Simulation summary

DFT-PBEsol predicts that TaMo (Pm-3m, cubic) (applied [001]–[110] shear of +3.6%) has a DOS near E_F (about ±0.2 eV) of 0.586 states/eV per atom, a mean Fermi velocity ⟨v_F⟩ of 7.979 10⁵ m/s and a shearing stress of 2.135 GPa.